First-principles data

GGA-PBEsol predicts that Cd2Si2P3Sb [C2] has a harmonic average of the effective mass of holes over crystal directions of 0.184 m0.

GGA-PBEsol gives orthorhombic RbKH₂I₄ [I222, no. 23] a harmonic average of the effective mass of holes over crystal directions of 0.733 m0, a Voigt–Reuss–Hill shear modulus of 5.23 GPa, a Hill Young's modulus EH of 13.41 GPa, a Poisson's ratio (Hill) of 0.281 and a longitudinal sound velocity vl (polycrystalline) of 2.143 km s⁻¹.

r2SCAN meta-GGA gives trigonal MgLaCuP₂ [P3m1, no. 156] a harmonic average of the effective mass of holes over crystal directions of 0.418 m0, a Voigt–Reuss–Hill shear modulus of 46.71 GPa, a Hill Young's modulus EH of 117.7 GPa, a stiffness matrix element C11 of 152.5 GPa and a stiffness matrix element C12 of 45.09 GPa.

PBEsol+D3(BJ) gives monoclinic MgZnCd₂Se₄ [Cm, no. 8] a harmonic average of the effective mass of holes over crystal directions of 0.247 m0.

optPBE-vdW predicts that triclinic NaAuHPS₄ [P1, no. 1] has a harmonic average of the effective mass of holes over crystal directions of 2.161 m0 and a highest zone-center phonon frequency of the computed cell of 2489 1/cm.

r²SCAN+rVV10 predicts that tetragonal Au₂Bi₂O₂SSe [P4mm, no. 99] has a harmonic average of the effective mass of holes over crystal directions of 0.345 m0.

MS1 gives cubic Na₂TaBiO₆ [Fm3̄m, no. 225] (remark: doubtful) a harmonic average of the effective mass of holes over crystal directions of 1.568 m0.

r²SCAN-L predicts that monoclinic Ge₂PtSe₃S₃ [Cm, no. 8] has a harmonic average of the effective mass of holes over crystal directions of 0.484 m0.